First-principles data

MnPd [Pm-3m, No. 221] by LAK (remark: not the ground state) -> net magnetization 2.29 μB/atom
PdNi5 [P-6m2] by revPBE -> net magnetization 0.61 μB/atom
MgMnF$_{4}$ [Cmmm, No. 65], +3% uniaxial strain along [010] by BLYP+U -> net magnetization 0.83 μB/atom
PdNi [P-6m2, No. 187], +0.75% biaxial strain in the (10-10) plane by DFT (PBE) -> net magnetization 0.56 μB/atom
W$_{7}$Co [Im-3m, No. 229] by DFT (PBE) -> net magnetization 0.21 μB/atom
PdFe$_{2}$CoNi$_{8}$ [P4/mmm, No. 123] by revPBE -> net magnetization 1.10 μB/atom
CdCl2-type nickel(II) chloride [R-3m, No. 166], -3% biaxial strain in the (0001) plane by r²SCAN+rVV10 -> net magnetization 0.67 μB/atom
RhCo [Pm-3m, No. 221] by PW91 -> net magnetization 1.54 μB/atom
LiVOF2 [C2/c] by r2SCAN meta-GGA -> net magnetization 0.00 μB/atom
Sr3Mn2O5 [Immm] by PBE+U -> net magnetization 0.90 μB/atom
CoNiCu2 [Imm2] by revTPSS -> net magnetization 0.53 μB/atom
MnAl$_{2}$Te$_{4}$ [Fmm2, No. 42], -1.6% biaxial strain in the (001) plane by AM05+U -> net magnetization 0.00 μB/atom
La$_{3}$FeAl$_{2}$O$_{9}$ [P4/mmm, No. 123], at 8 GPa by DFT (PBEsol) (remark: doubtful: the k-mesh, or the interpolation on it, may be too coarse) -> net magnetization 0.16 μB/atom
RbVGe$_{3}$O$_{8}$ [Cm, No. 8] by r2SCAN meta-GGA -> net magnetization 0.00 μB/atom
α-MnTe [P63/mmc], +2.4% biaxial strain in the (0001) plane, other dimensions held by HSE06 hybrid DFT -> net magnetization 0.00 μB/atom
Fe3CoPt3Ni5 [Pmm2], -1.5% biaxial strain in the (001) plane by DFT (PBE) -> net magnetization 1.25 μB/atom
WReS$_{3}$Te [P3m1, No. 156] by DFT-LDA -> net magnetization 0.00 μB/atom
Rb$_{2}$KMnF$_{5}$ [P4/mbm, No. 127] by PBE+U -> net magnetization 0.56 μB/atom
iron oxyfluoride (FeOF) [Pmn2$_{1}$, No. 31] by r2SCAN meta-GGA -> net magnetization 0.00 μB/atom
Cu2NiTi3S8 [R-3m] by DFT-LDA -> net magnetization 0.00 μB/atom
Sb$_{2}$MnFeO$_{6}$ [R3, No. 146], +1% uniaxial strain along [0001] by DFT (PBEsol) -> net magnetization 0.10 μB/atom
Fe2OF3 [Pmn21] by DFT (PBEsol) (remark: not the ground state; doubtful) -> net magnetization 1.50 μB/atom
bcc cobalt by r2SCAN meta-GGA -> net magnetization 1.94 μB/atom; vs experimental value: saturation moment per atom = 1.41 μB (bcc)
Sr$_{2}$RuNbO$_{6}$ [P4/mmm, No. 123] by DFT-LDA -> net magnetization 0.10 μB/atom